First-principles data

crystal; symmetry; case; functional; remark; result
H interstitial near the amorphous ZrO2/amorphous Al2O3 interface; -; 2.2 Å into the amorphous Al2O3 from interface 1, bonded to 1 O at charge +1, bonded to 1 Al at charge -1; HSE06; "one site in one model; the H stays a proton, with its electrons on the stack's own atoms; this method missed its lab check"; isotropic part of the 91Zr hyperfine tensor at the atom with the largest spin, charge state 0 41.0 MHz
gas-phase reaction SiH3 → SiH2 + H; -; -; a collision-limit estimate on ωB97M-V//PBE0-D3(BJ); not checked against measurements; "upper limit of log10 k∞ (k∞ in s⁻¹) at 200 °C -14.8; upper limit of log10 k∞ (k∞ in s⁻¹) at 300 °C -9.4; upper limit of log10 k∞ (k∞ in s⁻¹) at 400 °C -5.6"
Cl-covered Cu(111) at a coverage of 1.5 Cl atoms/nm², starting from the clean surface; -; 0.66 nm² cell; RPBE//r²SCAN+rVV10; r2SCAN+rVV10 missed its lab check on level shifts; "work function Φ 4.75 eV; work function change relative to the unmodified surface 0.09 eV"
an isolated pair of neutral Na and Lu atoms; -; lowest electronic state found; scalar-relativistic r²SCAN; -; "energy of the second-lowest electron configuration found relative to the lowest at r = 1.1 Å 0.52 eV; energy of the second-lowest electron configuration found relative to the lowest at r = 1.2 Å 0.35 eV; energy of the second-lowest electron configuration found relative to the lowest at r = 1.3 Å 0.11 eV; energy of the second-lowest electron configuration found relative to the lowest at r = 1.4 Å 0.05 eV; energy of the second-lowest electron configuration found relative to the lowest at r = 1.5 Å 0.08 eV; energy of the second-lowest electron configuration found relative to the lowest at r = 1.6 Å 0.32 eV"
low-density a-InGaZnO4 (ρ = 4.75 g/cm³); -; "O atom (bonded to 1 In, 1 Ga and 1 Zn; 3.13 Å from the defect) at an O vacancy (charge 0; the missing O was bonded to 1 In and 1 Ga; nearest metals In at 1.6 Å, Ga at 1.6 Å, In at 3.2 Å, Zn at 3.6 Å and Ga at 3.8 Å)"; LAK on r²SCAN geometries; "such values missed their lab check; a learned potential made the glass"; ¹⁷O quadrupolar coupling constant C_Q 3.54 MHz
amorphous WO3, OH coverage 4.1 nm⁻² (native WOx model); -; inhibitor layer of ethanol (bound by EtOH + OH* → C2H5O* + H2O), 1.46 nm² cell; HSE06-D3(BJ)//r²SCAN+rVV10; "r2SCAN+rVV10 missed its lab check on layers' densities and losses; another form might fill its gaps; one patch of a glass that a learned potential made; this layer may not form"; θ_sat, until sites run out or further molecules gain over 0.5 eV less than the first 3.4 molecules per nm²
organosilicate glass (SiCOH) in porous form (methyl:Si = 2:3, cell formula Si27C18O45H54); -; reaction Si-O + HBr → Si-Br + H-O of one molecule with one Si-O bond, at one 1.64 Å bond picked for a low transition state, with the attacked Si bonded to 3 O and 1 C, and the leaving O to 2 Si at an angle of 128° to the bond; rev-vdW-DF2 on r²SCAN+rVV10 geometries; "the same calculation in r2SCAN+rVV10 missed its lab check on reaction energies; the glass is a bond-switching model"; E(product) − E(empty glass) − E(free molecule) -0.17 eV
NH2/NH-terminated amorphous Si3N4 (4.3 NH2/nm², 4.3 NH/nm²); -; reaction N-H* + HBpin → N-B(pin)* + H2 (HBpin = pinacolborane), 1.16 nm² cell, gas at 10 Pa; transition-state theory on rev-vdW-DF2//r²SCAN+rVV10; "this method missed its lab check on sticking probabilities; its edge-sharing tetrahedra may be unusually reactive; one patch of a glass that a learned potential made; the slab has a lower form"; "log10 of the site-normalized net reaction rate in s⁻¹ at 150 °C, with competing channels neglected -3.2; log10 of the site-normalized net reaction rate in s⁻¹ at 250 °C, with competing channels neglected -3.0; log10 of the site-normalized net reaction rate in s⁻¹ at 350 °C, with competing channels neglected -2.8; log10 of the site-normalized net reaction rate in s⁻¹ at 450 °C, with competing channels neglected -2.6"
H3PO4 attack on cluster-modeled low-k organosilicate (Si(OSiH3)3-CH3) in water with Si-C bond rupture; -; 3 further explicit waters, etchant at 1 mol/L, an alternative to the lowest path found, associative path; ωB97M-V/SMD//B3LYP-D4; this method missed its lab check; ΔG‡(25 °C, largest rise from reactants or any earlier minimum) 200.6 kJ/mol
H2_ads → 2 H_ads on Ru(0001) (preadsorbed Cp, 2.5 nm⁻²); -; 1.59 nm² cell; rev-vdW-DF2; "this method missed its lab check on clean surfaces' barriers; an adsorbed state may be short-lived; the top lies below the separated reactants or products"; barrier height from the adsorbed reactant to the transition state -0.03 eV
initially bare m-HfO2(-111) after adsorption of 6.9 HCl/nm²; -; 1.31 nm² cell; r²SCAN+rVV10; a rebuilt layer, which a real surface needn't reach; "average Bader charge on added H atoms coordinated to 1 O 0.63 e; ⟨d(H–O)⟩ for added H bonded to 1 O 0.990 Å"
Al6Re; Cmcm; Al_i; r²SCAN + dilute-defect thermodynamics; "not checked against measurements; a host atom left its site as it relaxed"; effective energy of formation of the defect at low temperature, stoichiometric crystal 1.24 eV
Al2O3/InP(001) stack (In-terminated substrate); -; "O atom (bonded to 2 Al at 1.72 to 1.81 Å with an angle of 137°; 2.7 Å into the amorphous Al2O3 from the interface) in a stack"; r²SCAN ΔSCF on HSE06 geometries; "atoms' shifts narrowly missed their lab check; one small model of the interface"; ΔBE(O 1s) vs. the amorphous Al2O3 interior mean -1.44 eV
surface reaction CN(a) → C(a) + N(a) on the Rh(111) facet; -; -; optB88-vdW//rev-vdW-DF2; not checked against measurements; reaction energy for separately adsorbed reactants and products -0.36 eV
surface reaction CH3C(CH2)CH2(ads) + O(ads) → CH3C(CH)CH2(ads) + OH(ads) on Mo(321); -; -; r²SCAN+rVV10//rev-vdW-DF2; not checked against measurements; reaction energy for separately adsorbed reactants and products 0.50 eV
solid Nb(acac)(OMe)3Cl; -; molecular crystal, space group Pbca, 8 formula units per primitive cell; rev-vdW-DF2; "this method missed its lab check on differences between like compounds; this functional's sublimation energies depend on the pseudopotentials"; "magnitude of the static lattice energy (vibrations neglected) 124.9 kJ/mol; molar enthalpy of sublimation at T = 298 K, taken as the electronic sublimation energy minus 2RT 119.9 kJ/mol; E(unrelaxed isolated molecule) − E(crystal per molecule) 134.8 kJ/mol; energy change upon gas-phase geometry optimization of a molecule extracted from the crystal -9.9 kJ/mol"
the gas-phase dissociative ionization e⁻ + CHF2CH2 → C2H3F + F⁺ + 2 e⁻; -; parent molecule: 2,2-difluoroethyl radical; ωB97M-V//ωB97X-D3(BJ); not checked against measurements; E_th (thermochemical, 0 K) 19.70 eV
fragmentation pathway [IrO2H]⁺ → IrO2 + [H]⁺ (gas phase); -; -; ωB97M-V//ωB97X-D3(BJ); not checked against measurements; dissociation energy (T = 0 K) 5.91 eV
SiC (polytype 3C, space group F-43m, dopant Bi, Si-site dopant occupancy 3.12%, concentration 1.5×10²¹ cm⁻³); -; periodic array of neutral dopants, at the undoped r2SCAN lattice, no spin-orbit coupling; r2SCAN; the same calculation in HSE06 missed its lab check; calculated ΔE_g on doping (host-like band edges) 0.022 eV
clean Si(001)-2×1; -; band of the symmetric Si-H stretch of SiH3 bonded to Ge (one mode per cell) at the reacting site after the step SiH4(g) → SiH3* + H* (at neighbouring atoms of two dimers in one row (bare Si and bare Ge)), 2.4 nm² cell; PBEsol; the product may have lower forms; harmonic frequency ω 2139 1/cm
gas-phase reaction TiF2(OH)2 → TiF2(OH) + OH; -; -; a collision-limit estimate on ωB97M-V//PBE0-D3(BJ); not checked against measurements; "upper limit of log10 k∞ (k∞ in s⁻¹) at 200 °C -29.6; upper limit of log10 k∞ (k∞ in s⁻¹) at 300 °C -21.4; upper limit of log10 k∞ (k∞ in s⁻¹) at 400 °C -15.7"
one Co atom on suspended single-layer 1H-WS2 with a vacancy cluster of one W plus three nearest-neighbour S atoms, cut from the top face; -; -; RPBE on r²SCAN+rVV10 geometries; the same calculation in r2SCAN+rVV10 missed its lab check; "binding energy at the most stable site, relative to the free atom (positive = bound) 4.83 eV; relative energy of the permeation transition state (reference: isolated atom) -4.88 eV; energy at the most stable site relative to an adatom on the pristine sheet -3.13 eV; ΔE_TS for passing through the sheet (ref. adatom on pristine sheet) -3.17 eV"
H-passivated 4H-SiC(0001) with single-bilayer steps; -; "band of the C-H stretch of CH bonded to three Si (one mode per cell) at the reacting site before the step H* + H* → H2(g) (at an atom of a step's edge and the lower terrace's nearest (C-H and Si-H); with very narrow terraces), 2.6 nm² cell"; rev-vdW-DF2; not checked against measurements; IR band intensity per simulation cell (electric field along the surface normal) 0.0 km/mol
amorphous In-Zn oxide (In:Zn = 1:1); -; "Zn atom (neighbours O at 1.92, 1.95 and 2.06 Å; H at 1.73 Å; nearest metal Zn at 2.83 Å; 1.73 Å from the defect) at an O vacancy holding one H (charge +1; as H on metal; the missing O was bonded to 3 In and 1 Zn; nearest metals Zn at 2.0 Å, In at 2.2 Å, In at 2.2 Å, In at 2.7 Å and Zn at 3.3 Å)"; r2SCAN; "not checked against measurements; a learned potential made the glass; without the cell's charged background, about 0.2 eV higher per unit of positive charge; with the core hole its sign may differ"; "initial-state Zn 1s core-level binding energy shift relative to the Zn average in the defect-free film 0.70 eV; initial-state Zn 1s core-level binding energy shift relative to the same atom in the defect-free structure 0.76 eV"
nitrogen–technetium neutral-atom pair in isolation; -; lowest electronic state found, spin-unrestricted; scalar-relativistic Hartree-Fock; unlike r2SCAN's; "twice the total spin projection (2S_z) at 0.2 Å 2; twice the total spin projection (2S_z) at 0.7 Å 2; twice the total spin projection (2S_z) at 0.8 Å 2; twice the total spin projection (2S_z) at 0.9 Å 2"
gaseous P(SH)3; -; name: tris(sulfanyl)phosphine; binary-encounter-Bethe (BEB) theory on Hartree-Fock orbitals with an ωB97M-V threshold; not checked against measurements; "Maxwellian-averaged ionization rate coefficient at an electron temperature of 2 eV 6.3e-16 m³/s; Maxwellian-averaged ionization rate coefficient at an electron temperature of 3 eV 4.5e-15 m³/s; Maxwellian-averaged ionization rate coefficient at an electron temperature of 5 eV 2.6e-14 m³/s; Maxwellian-averaged ionization rate coefficient at an electron temperature of 10 eV 1.2e-13 m³/s"
CCHCHCO adsorbed on W(110); -; -; rev-vdW-DF2; -; "nearest surface W distance from adsorbate C 2.02 Å; nearest surface W distance from adsorbate O 2.11 Å; maximum C–C bond distance in the adsorbate 1.43 Å; intra-adsorbate C–H bond length 1.09 Å; intra-adsorbate C–O bond length 1.42 Å"
gaseous HN(CH3)2; -; 10 Pa in 100 Pa of N2; unimolecular rate theory on ωB97M-V//PBE0-D3(BJ); this method missed its lab check on main-group rates; "decadic logarithm of the maximum total rate coefficient for single-step unimolecular decomposition in s⁻¹ at 100 °C -28.7; decadic logarithm of the maximum total rate coefficient for single-step unimolecular decomposition in s⁻¹ at 200 °C -18.7; decadic logarithm of the maximum total rate coefficient for single-step unimolecular decomposition in s⁻¹ at 300 °C -12.4; decadic logarithm of the maximum total rate coefficient for single-step unimolecular decomposition in s⁻¹ at 400 °C -8.0; temperature for an upper-limit total one-step unimolecular decomposition rate of 0.01 s⁻¹ 630 °C"
iridium; Fm-3m; iron diffusion by exchange with a vacancy, on Ir's site, paired with a vacancy of Ir; r2SCAN; -; "net Bader charge of the Fe atom in the transition state 0.81 e; magnetic moment of Fe at the transition state 2.99 Bohr magnetons; saddle-point relaxation volume -4.0 Å³; shortest Fe-Ir interatomic distance at the saddle point 2.37 Å"
aqueous conversion of [CeF5(H2O)2]⁻ (pentagonal bipyramidal, singlet) to [CeF5]⁻ (trigonal bipyramidal, singlet); -; balanced by liquid water; ωB97M-V/SMD//B3LYP-D4 with no outer waters; not checked against measurements; standard Gibbs energy change at 25 °C 0.0 kJ/mol
La,Al-codoped t-ZrO2 (P42/nmc) with 3.12% La and 3.12% Al on the cation sublattice and 1.56% of O sites vacant for charge compensation; -; stress-free, one quasi-random Zr30LaAlO63 cell; r²SCAN+rVV10; -; "Born effective charge Z* of La (average) 4.24 e; Born effective charge Z* of Zr (average) 5.40 e; Born effective charge Z* of Al (average) 3.19 e; Born effective charge Z* of O (average) -2.69 e"
Σ99 (771)[1-10] symmetric tilt grain boundary in rock-salt TiN; -; -; r2SCAN; "not checked against measurements; a lower structure may exist"; "interfacial energy of the grain boundary 1.861 J m-2; excess volume per unit area 0.35 Å"